First-principles data

formula & space group & case & theory & result \\
\hline
LaIn2ScO6 & P1 & - & DFT (PBEsol) & effective mass of electrons 0.36 m₀ \\
Ba2CoAgN & P4/mmm & Cl substituting for N, 1 in 6 & HSEsol & electronic density of states near the Fermi level (within about 0.4 eV) 0.380 states/eV per atom \\